| compound | case | method | remark | proportion of the band due to the named motion [%] |
|---|---|---|---|---|
| amorphous SiO2 with 4.1 OH/nm² | band of the skeletal bend at Si bonded to C and three O (the lower in wavenumber of 2 such; 2 modes per cell) at the reacting site after the step O-H* + SiPh(OMe)3 → O-SiPh(OMe)2* + MeOH, cell area 1.5 nm² | r²SCAN+rVV10 | one small patch, and a learned potential made the glass; the product may have lower forms; less sure, as it couples to atoms that were held | 47 |